Computed values

According to PBE, the (100) surface of Sr2MoRuO6 [I4/m] (8.4 Å film) has an E_vac − E_CBM of 3.90 eV. At the EAM (force field) level, the (110) surface plane of CsCl-type nickel monoaluminide (12.3 Å film) shows a surface energy γ of 1.89 J/m².